{"compound": "amorphous SiO₂ surface with 4.1 OH groups per nm²", "system": "band of the antisymmetric deformation of CH3 bonded to C (3 modes per cell) at the reacting site before the step O-H* + (O)2Hf(NEtMe)2* → (O)3Hf(NEtMe)* + HNEtMe (earlier: Hf(NEtMe)4 binds at O-H and loses NEtMe as HNEtMe, then the grafted group loses NEtMe as HNEtMe to another O-H), 1.5 nm² cell", "method": "DFT-PBEsol", "remark": "not checked against measurements; one small patch, and a learned potential made the glass", "IR band intensity per simulation cell (electric field along the surface normal) [km/mol]": 2.1}
{"compound": "otherwise clean Si(001)-(2×1) surface", "system": "band of the bend of CH bonded to three Si (2 modes per cell) at the reacting site before the step Cl* + H* → HCl(g) (at neighbouring atoms of two dimers in one row (Si-Cl and C-H)), 2.4 nm² cell", "method": "DFT-PBEsol", "remark": "not checked against measurements", "IR band intensity per simulation cell (electric field along the surface normal) [km/mol]": 0.2}